r²SCAN run on SrHfGe2O6 (F-43m) (remark: doubtful) finished: directionally averaged hole effective mass (harmonic mean) = 1.342 m₀
GGA-PBEsol run on ordered BaNa2SnSe0.5S2.5Te (Cm) finished: directionally averaged hole effective mass (harmonic mean) = 1.254 m₀